Calculated properties

## Ba2LuAuO6 (Fm-3m, no. 225)
r2SCAN meta-GGA results
highest NQR line (O): 2.88 MHz

## Nb4Pt5Sn5 (I-4, no. 82)
r2SCAN meta-GGA results
mean Bader charge (Nb): 1.45 e
mean Bader charge (Pt): -1.63 e
mean Bader charge (Sn): 0.47 e

## Rb2Li2US4 (C2/m, no. 12)
r²SCAN+rVV10 results
electron density of states mass: 11 m_e
effective density of conduction states at 300 K: 8.5e+20 per cm³
distance to the next conduction band of its spin: 0.07 eV
hole density of states mass: 20 m_e
effective density of valence states at 300 K: 2.2e+21 per cm³
distance to the next valence band of its spin: 0.00 eV

## HgIn (R-3m, no. 166)
r2SCAN meta-GGA results
plasma frequency: 9.13 eV
rms Fermi velocity: 14.1 ×10⁵ m/s
resistivity times mean free path: 8.55 ×10⁻¹⁶ Ω m²
lowest plasma frequency: 8.92 eV
highest plasma frequency: 9.54 eV
resistivity times mean free path along best axis: 7.81 ×10⁻¹⁶ Ω m²

## Mo3Cr3B4 (Amm2, no. 38)
r2SCAN meta-GGA results
bulk modulus: 253 GPa

## Ba6Rh2PtAu (R3)
r2SCAN meta-GGA results
electrons per atom (filled shells, Au 5d): 9.9
band centre from the Fermi level (filled shells, Au 5d): -4.67 eV

## Th7Os3 (P63mc, no. 186)
r2SCAN meta-GGA results
mean Bader charge (Th): 0.94 e
mean Bader charge (Os): -2.19 e

## BaSrHgAs2 (Cmc21, no. 36)
r²SCAN+rVV10 results
distance to the next valence band: 0.12 eV